Simulation summary

An O atom (bonded to C, and to Al and Ru of the surface) of intact adsorbed HCOOH on RuAl(110) (clean surface) (surface coverage 1.00 nm⁻²) was studied in PBEsol ΔSCF on r2SCAN+rVV10 geometries (remark: not checked against measurements; at best metastable, as a reacted form is lower), where its ΔBE(O 1s) vs. O bonded to C in HCOOH(g) (adsorbate-free surface work function Φ added) equals -2.60 eV.
Within HSE06, Cl_Si in silicon-I (global-minimum configuration found for each charge state) is found to have a ΔEf (q = 0) at a hydrostatic volume change ΔV/V0 = -1.5% of 109 meV, a ΔEf (q = 0) at a hydrostatic volume change ΔV/V0 = +1.5% of -115 meV, an E_f(ε) − E_f(0) for charge state q = 0, biaxial strain ε = +2% in the (001) plane, most favorable orientation of -242 meV, an E_form(ε = -1%) − E_form(ε = 0), uniaxial σ ∥ [110], q = 0, lowest-energy orientation of 17 meV and an E_form(ε = +1%) − E_form(ε = 0), uniaxial σ ∥ [110], q = 0, lowest-energy orientation of -67 meV.
Within PBEsol, a lone Mo adatom on the Zr-alloyed Ta(110) surface, with Zr in 25% of top-layer sites (remark: not checked against measurements; the added element's arrangement is assumed) is found to have an adatom migration barrier for hopping in the most favorable direction of 1.384 eV.
Ru(cyclo[CH2CHCHCHCHCH])(cymene) adsorbed on Ru(10-15) (cymene: p-cymene) was studied in rev-vdW-DF2, where its shortest Ru(adsorbate)–Ru(surface) bond length equals 2.51 Å, its shortest adsorbate-to-substrate C–Ru bond distance equals 2.16 Å, its longest C–C bond in the adsorbed species equals 1.54 Å, its largest Ru-C bond length inside the adsorbate equals 2.53 Å and its intra-adsorbate Ru–H bond length equals 1.95 Å.
Within DD-PBE0 on HSE06 geometries, V_Al-H_i in α-aluminium oxide (R-3c, rhombohedral) (charge 0, spin 1, about C1 symmetry, nucleus: O with 3 Al at 1.80 to 1.88 Å, 2.8 Å from the atom with the most spin) (remark: the ground state is unsure) is found to have a Fermi contact hyperfine coupling a_iso of ¹⁷O of -5.58 MHz, an A_dip(¹⁷O) (A∥ = A_iso + 2A_dip) of -2.81 MHz, an oxygen-17 quadrupole coupling constant (QCC) of -1.90 MHz and a Voronoi atomic spin population ρ of 0.037 electrons.
Within r2SCAN+rVV10 on rev-vdW-DF2 geometries, an ordered monolayer of the phosphonic acid C8H19O3P (R-PO(OH)2 → RPO3H* + ½ H2, R = octyl) on clean Cu(111) (4.55 molecules/nm², 1 per cell) (remark: not checked against measurements) is found to have an average reaction energy per adsorbate (uncoated surface and gas as reference, negative = favourable) of -2.19 eV and a bare-substrate work function of 4.94 eV.
An O atom (bonded to 2 Ga and 2 Zn; 2.87 Å from the defect) at interstitial H (charge -1; as H on metal; nearest metals Ga at 1.7 Å, Zn at 1.8 Å, Zn at 2.1 Å, Zn at 3.3 Å and Ga at 3.7 Å) in a-InGaZnO4 (low density, 5.53 g/cc) was studied in LAK on r2SCAN geometries (remark: such values missed their lab check; a learned potential made the glass; usually not the lowest form at this charge; includes a lasting rearrangement of the glass), where its oxygen-17 quadrupolar coupling C_Q equals -3.04 MHz.
the polar dissociation of an isolated SnH2Cl molecule by electron impact to isomerized SnHCl⁺ and H⁻ was studied in B2GP-PLYP-D3(BJ)//ωB97X-D3(BJ) (remark: not checked against measurements), where its Eth (thermochemical, 0 K) equals 9.43 eV.
Within scalar-relativistic MP2, an isolated neutral Ca–Kr atom pair (lowest electronic state found, relative to the separated-atom limit) (remark: not checked against measurements) is found to have an interaction energy at a separation of 0.4 Å of 2556.6 eV, an interaction energy at a separation of 0.45 Å of 1804.4 eV, an interaction energy at a separation of 0.5 Å of 1307.6 eV, an interaction energy at a separation of 0.6 Å of 749.4 eV, an interaction energy at a separation of 0.7 Å of 470.3 eV and an interaction energy at a separation of 0.8 Å of 309.9 eV.
Within rev-vdW-DF2, an ordered monolayer of the carboxylic acid C13H26O2 (R-COOH → RCOO* + ½ H2, R = dodecyl) on clean Mo(110) (4.77 molecules/nm², 1 per cell) (remark: not checked against measurements) is found to have a bare-substrate work function of 4.83 eV.
Within PBEsol, the band of the C-H stretch of CH bonded to two C and Ru (5 modes per cell) at the reacting site after the step O-H* + RuCp2 → O-Ru(C5H5)* + CpH on hydroxylated α-cristobalite SiO2(101) (single silanols, 4.9 OH/nm²) (1.6 nm² supercell) (remark: not checked against measurements; the product may have lower forms; rough, from few k-points) is found to have an infrared intensity per cell, sum of the two in-plane polarizations of 13 km/mol.
Within RPBE//rev-vdW-DF2, the elementary step CCCC* + * → CCC* + C* on Ir(211) (remark: not checked against measurements) is found to have a reaction energy for separately adsorbed reactants and products of -0.27 eV.